Simulation summary

Task: estimate the scalar-relativistic PBE0 result for the isolated neutral H–Ga diatomic system (lowest electronic state found, relative to the separate atoms) (remark: not checked against measurements).
Answer: potential energy of interaction with the atoms 0.6 Å apart 40.07 eV, potential energy of interaction with the atoms 0.7 Å apart 24.01 eV, potential energy of interaction with the atoms 0.8 Å apart 14.05 eV, potential energy of interaction with the atoms 0.9 Å apart 7.702 eV, potential energy of interaction with the atoms 1 Å apart 3.613 eV and potential energy of interaction with the atoms 1.1 Å apart 0.988 eV

Q: What does transition-state theory on r²SCAN+rVV10 give for the reaction Ta(NtBu)(NMe2)3 → Ta(NtBu)(NMe2)2* + NMe2* (Ta(NtBu)(NMe2)3 = (tert-butylimido)tris(dimethylamido)tantalum) on clean (110) surface of tungsten (1.13 nm² cell, gas at 10 Pa) (remark: this method missed its lab check on sticking probabilities; the product can fall back, so it assumes a further step that takes 1 s)?
A: The log10(r_net / s⁻¹) per site at 150 °C, competing reactions neglected is 4.1, the log10(r_net / s⁻¹) per site at 250 °C, competing reactions neglected is 3.9, the log10(r_net / s⁻¹) per site at 350 °C, competing reactions neglected is 3.6 and the log10(r_net / s⁻¹) per site at 450 °C, competing reactions neglected is 3.3.

Q: What does r²SCAN with a full core hole give for an O atom (neighbours Ga at 1.90 Å (which has 4 O), Ga at 1.91 Å (4 O), Ga at 1.96 Å (5 O); 2.48 Å from the defect) at an O vacancy (charge +2; the missing O was bonded to 3 Ga; nearest metals Ga at 2.3 Å, Ga at 2.4 Å, Ga at 2.7 Å, Ga at 3.0 Å and Ga at 3.3 Å) in non-crystalline Ga2O3 (remark: such values missed their lab check; a learned potential made the glass)?
A: The O K-edge NEXAFS onset shift referenced to the same atom without the defect is -0.09 eV and the O K-edge absorption centroid shift relative to the same atom without the defect is -0.23 eV.

Task: estimate the r²SCAN+rVV10 result for the reaction Si-H* + AsH3 → Si-AsH2* + H2 on Si(110) slab with one H adsorbed on each Si atom of the top layer (1.25 nm² cell) (remark: not checked against measurements).
Answer: final-state energy with products adsorbed, relative to reactants at infinite separation -0.39 eV, net reaction energy with reactants and products at infinite separation -0.36 eV and desorption energy E_des of the gas-phase product 0.04 eV

Task: estimate the ωB97M-V//ωB97X-D3(BJ) result for the gas-phase unimolecular decomposition of the InH(NH3) cation to the InH cation and neutral NH3 (remark: not checked against measurements).
Answer: dissociation energy (T = 0 K) 1.46 eV

Task: estimate the scalar-relativistic r²SCAN result for the isolated neutral Ru–In diatomic system (lowest electronic state found, positive if the In end is positive).
Answer: dipole moment at a separation of 2.4 Å -0.74 D

Task: estimate the LC-ωPBE-D3(BJ)/SMD//B3LYP-D4 result for the reaction of SiHF2(GeH3) with H2O in water to give SiHF2(OH) and GeH4 (undissociated molecules at 1 mol/L in pure water, no explicit solvent) (remark: checked against only a few measurements).
Answer: ΔrG(25 °C) -108.4 kJ/mol

Q: What does HISS give for a Si dangling bond (backed by two O and one Si) near the interface of SiO2 on Si(110) (1.4 Å into the amorphous SiO2 from interface 1, total charge +1, reaction: Si-H + H on an anion → bare Si + H2) (remark: one path at one site in one model; the same calculation in HSE06 missed its lab check)?
A: The energy of the initial state with respect to a lone neutral dangling bond, a free H2 molecule and a hole at the Si VBM is -1.03 eV, the transition-state energy ETS referenced to an isolated neutral DB, H2(g) and a hole at the silicon valence band edge is -0.47 eV and the final-state energy minus the summed energies of the lone neutral dangling bond, gas-phase H2 and a hole at the Si valence band edge is -0.88 eV.

Task: estimate the r²SCAN + Kubo-Greenwood on PBEsol geometries result for non-crystalline PtSi (melt-quenched, atoms at rest) (remark: this method missed its lab check on glasses; a learned potential made the glass).
Answer: electrical resistivity in the T → 0 limit 213 μΩ·cm

Q: What does ωB97M-V//ωB97X-D3(BJ) give for the gas-phase dissociation Mg(iPr)Cl⁺ → MgCl⁺ + iPr (remark: not checked against measurements)?
A: The dissociation energy (T = 0 K) is 1.83 eV.

Task: estimate the rev-vdW-DF2 result for the surface reaction N₂H₄(ads) → 2 NH₂(ads) on Ru(0001) with 1.9 preadsorbed Cp ligands per nm² (A = 1.59 nm²) (remark: this method missed its lab check on clean surfaces' barriers).
Answer: intrinsic activation energy of the surface step, from the adsorbed reactant 0.33 eV and reverse Ea relative to isolated adsorbed products 2.20 eV

Task: estimate the ωB97M-V//r²SCAN+rVV10 result for the reaction O-H* + butanal → O-(butanal·H)* on amorphous TiO2 film surface with an areal OH density of 4.1/nm² (1.46 nm² cell) (remark: r2SCAN+rVV10 missed its lab check on barriers; one patch of a glass that a learned potential made).
Answer: activation barrier from the adsorbed state 0.82 eV and apparent activation energy relative to the separated reactants -0.43 eV

Q: What does r²SCAN give for the 15 O atoms (those within 4 Å of the defect) at an O vacancy holding two H (charge 0; as two H on metals; the missing O was bonded to 3 In and 1 Ga; nearest metals Ga at 1.7 Å, In at 2.1 Å, In at 2.3 Å, In at 2.6 Å and Zn at 3.4 Å) in non-crystalline InGaZnO4 (remark: not checked against measurements; a learned potential made the glass)?
A: The mean initial-state chemical shift in O 1s binding energy with respect to the same sites in the defect-free host is 0.02 eV.

Task: estimate the B3LYP-D4/C-PCM result for the aqueous oxidation of the Ga-As bond of Ga(OH)2(H2O)-AsH2 (a cluster model of GaAs) by Br2 (3 further explicit waters, etchant at 1 mol/L, multistep oxidation) (remark: this method missed its lab check; rough, as its top isn't a saddle; the metal has fewer neighbors than in many solids, so may react far more easily than its film; the metal may hold too few waters; ωB97M-V's barriers on metals are below measured ones).
Answer: rise in G at 25 °C evaluated between the same two points as the ωB97M-V barrier 2.4 kJ/mol

Task: estimate the optB88-vdW//rev-vdW-DF2 result for Al(CH3CH(CH2)CH3)2(iPr-amd) adsorbed on Al-terminated θ-CuAl2(001) (iPr-amd: N,N'-diisopropylacetamidinate) (remark: the same calculation in rev-vdW-DF2 missed its lab check on binding energies).
Answer: G_ads (harmonic), 10 Pa, 200 °C 0.15 eV, G_ads (harmonic), 10 Pa, 300 °C 0.45 eV and G_ads (harmonic), 10 Pa, 400 °C 0.75 eV

Q: What does HSE06 on r²SCAN+rVV10 geometries give for Pca2₁ Hf0.5Zr0.5O2 with 3.12% Ca on cation sites, compensated by vacancies on 1.56% of O sites (clamped to the polar phase's (001) plane at -2% biaxial strain, in its own lowest orientation, one quasi-random Zr16Hf15CaO63 cell) (remark: not checked against measurements)?
A: The shift of the highest occupied level from its position in the polar Pca2_1 film, using anion alignment is -0.05 eV and the conduction band edge relative to that of the polar Pca21 film, with levels aligned at the anions is -0.06 eV.

Q: What does transition-state theory on ωB97M-V//r²SCAN+rVV10 give for the reaction O-H* + SiH3Cl → O-SiH3* + HCl on amorphous Al2O3 film surface with an areal OH density of 7.2/nm² (1.11 nm² cell, gas at 10 Pa) (remark: r2SCAN+rVV10 missed its lab check on sticking probabilities; a higher saddle may lie on the way; includes a surface proton's move; one patch of a glass that a learned potential made; other bonds change too; the saddle may be that of another motion; the slab has a lower form)?
A: The log10(r_net / s⁻¹) per site at 150 °C, competing reactions neglected is 3.6, the log10(r_net / s⁻¹) per site at 250 °C, competing reactions neglected is 2.9, the log10(r_net / s⁻¹) per site at 350 °C, competing reactions neglected is 2.4 and the log10(r_net / s⁻¹) per site at 450 °C, competing reactions neglected is 2.1.

Q: What does r²SCAN on HSE06 geometries give for a nearest-neighbor C_O–Ga_Si pair in quartz (silica) (#154) (charge -1, spin 1, about C1 symmetry, nucleus: Ga with 3 O at 1.81 to 1.82 Å and 1 C at 1.89 Å, part of the defect, 1.89 Å from the atom with the most spin)?
A: The ⁶⁹Ga quadrupolar coupling constant CQ is -28.6 MHz and the integrated spin magnetization in the atom's Voronoi volume is 0.019 electrons.

Task: estimate the r²SCAN+rVV10 result for the reaction Cl* + H* → HCl(g) (recombinative desorption) at neighbouring atoms of two dimers in one row (Si-Cl and Si-H) on Si(001)-(2×1):H with one Ga atom in the nearest like top-layer position not directly bonded to the reaction site, which is itself not part of the H coverage (no H on Ga, 2.36 nm² cell) (remark: not checked against measurements).
Answer: reaction energy to the separated products 3.16 eV

Q: What does ωB97M-V//ωB97X-D3(BJ) give for the gas-phase dissociation guan⁻ → (CH3)2CHNCNCH(CH3)2 + NMe2⁻ (parent molecule: the neutral radical of the N,N'-diisopropyl-2-dimethylamidoguanidinato ligand) (remark: not checked against measurements)?
A: The dissociation energy (T = 0 K) is 2.33 eV.

Task: estimate the optB88-vdW//rev-vdW-DF2 result for the splitting of surface-bound CH3OH into surface-bound CH3O and one H adatom on Mo(110) with C6H5C2H5 preadsorbed at an areal density of 1.7 nm⁻² (1.75 nm² cell, PhEt: ethylbenzene) (remark: the same calculation in rev-vdW-DF2 missed its lab check on clean surfaces' barriers; the search may have missed a lower arrangement of the layer; any barrier to entering the layer is left out).
Answer: ETS − E(gas-phase reactant) -0.49 eV

Q: What does r²SCAN+rVV10 give for the Gd_Hf defect at the head-to-tail 90° (011) domain wall in Pca21 HfO2 (a twin that exchanges b and c, by the operation (a,c,b), charge -1, defect at (0, 0, 0) of the non-polar parent's cell, one defect per 74 Å² of wall) (remark: not checked against measurements; the periodic cell distorts the wall's potential step; the wall slides freely from some places; uncorrected for its images' field, which can attract the wall)?
A: The E_bind (defect–wall, positive when attractive) is 0.049 eV.

Q: What does r²SCAN give for an O atom (neighbours Zn at 1.86 Å (which has 4 O), Zn at 1.90 Å (4 O), In at 2.07 Å (5 O); 3.94 Å from the defect) at an O vacancy holding two H (charge 0; as two H on metals; the missing O was bonded to 1 In, 1 Ga and 2 Zn; nearest metals Zn at 1.9 Å, Ga at 1.9 Å, Zn at 2.2 Å, In at 2.8 Å and Ga at 3.4 Å) in amorphous In-Ga-Zn oxide (In:Ga:Zn = 3:1:2) (remark: such values missed their lab check; a learned potential made the glass)?
A: The ¹⁷O NMR quadrupolar coupling parameter C_Q is 6.03 MHz and the quadrupolar asymmetry parameter ηQ is 0.11.

Task: estimate the optB88-vdW//rev-vdW-DF2 result for the reaction SiHI2* → SiI2* + H* on Si-terminated ZrSi2(021) (axes c < a < b) (remark: not checked against measurements).
Answer: surface reaction energy ΔE, each adsorbate in its own cell -0.35 eV

Task: estimate the HSE06 result for Mn_Si in 4H-silicon carbide (#186) (on the hexagonal site of Si, net spin 2 μB at charge +1 and 3 μB at charge 0).
Answer: E(0/+) - E_VBM 1.04 eV and E_CBM - E(0/+) 2.10 eV

Task: estimate the ωB97X-D3(BJ) result for the reactant complex of the gas-phase protolysis MoH2Cp2 + HCOOH → MoH(HCOO)Cp2 + H2 (singlet).
Answer: molybdenum–hydrogen distance for the bond that the reaction cleaves 1.68 Å, Mayer bond order (MBO) of the Mo–H bond cleaved during the reaction 0.83, hydrogen–oxygen distance for the bond that the reaction cleaves 0.99 Å, Mayer bond order (MBO) of the H–O bond cleaved during the reaction 0.89, r_Mo–O (bond formed during the reaction) 3.66 Å and Mayer bond order (MBO) of the Mo–O bond created during the reaction 0.00

Task: estimate the harmonic transition-state theory on optB88-vdW//rev-vdW-DF2 result for the reaction N2* → 2 N* on Si-terminated CoSi2(111) precovered with 16.1 Si per nm² (1.12 nm² cell) (remark: the same calculation in rev-vdW-DF2 missed its lab check on clean surfaces' barriers; the surface itself rearranges; the products may have a lower form, or attract).
Answer: log10 of the backward rate constant in site⁻¹ s⁻¹ at 300 °C and unit coverages 2.1

Q: What does r²SCAN+rVV10 give for single Ta atom on freestanding 1H-MoTe2 monolayer with one Te vacancy in the top Te layer (remark: this method missed its lab check)?
A: The binding energy at the most stable site, relative to the free atom (positive = bound) is 7.25 eV, the relative energy of the permeation transition state (reference: isolated atom) is -5.11 eV, the lowest-energy-site energy with respect to bulk tantalum is 1.06 eV, the energy relative to bulk Ta at the transition state for passing through is 3.19 eV, the lowest-energy-site energy with respect to an adatom on the pristine monolayer is -4.80 eV and the energy of the penetration transition state referenced to the adatom on the pristine sheet is -2.67 eV.

Q: What does PBEsol give for randomly placed Si vacancies in Ru2Si (#62) (6.2 per 100 lattice sites, or 19% of the Si sites) (remark: many defects may have changed form on relaxing; a cell changed shape, which a film might not allow; not fully relaxed)?
A: The calculated density is 10.0 g/cm³ and the volumetric strain with respect to the ideal crystal with an equal number of sites (error bar of at least 0.5 percentage points) is -3.3 %.

Q: What does scalar-relativistic r²SCAN give for the isolated neutral Tc–Sb diatomic system (lowest electronic state found, spin-unrestricted)?
A: The expectation value of the S² operator with the atoms 2.4 Å apart is 6.48.

Task: estimate the PBEsol result for (Mg, Si)-codoped w-AlN with Mg on 12.5% and Si on 12.5% of cation sites (stress-free, one quasi-random Al36Mg6Si6N48 cell) (remark: the same calculation in r2SCAN+rVV10 missed its lab check).
Answer: ordinary component of the high-frequency dielectric tensor, E ⊥ c 4.60 and electronic contribution-only relative permittivity ε∞,33, 3 ∥ c 4.84

Task: estimate the HSE06+rVV10 on r²SCAN+rVV10 geometries result for one Mo atom on free-standing monolayer 1H-MoSe2 with two neighbouring empty Se columns (where it lands, in a periodic sheet of 77 atoms).
Answer: absolute HOMO level on the vacuum scale, atom side -5.38 eV and ε_LUMO relative to E_vac on the atom's side -4.52 eV